According to PBEsol ΔSCF on r2SCAN geometries, the V_S–V_S complex in zinc-blende SZn (charge 0, atom: S with 4 Zn at 2.27 to 2.37 Å, 3.8 Å from the defect) (remark: such values missed their lab check, which had only other elements) has a S 2p binding energy shift with respect to the pristine bulk of 0.19 eV.
According to r2SCAN ΔSCF, the S_N–Zn_Al complex in AlN (charge 0, atom: S with 3 Al at 2.18 to 2.23 Å and 1 Zn at 2.25 Å, part of the defect) (remark: such values missed their lab check, which had only other elements) has a S 2p BE shift referenced to the sulfur-on-nitrogen defect with charge +1 of -0.85 eV, a S 2p BE shift due to initial-state effects, relative to the S-on-N defect at q = +1 of -0.79 eV and a final-state screening term in ΔE_B(S 2p) relative to S_N(q = +1) of -0.06 eV.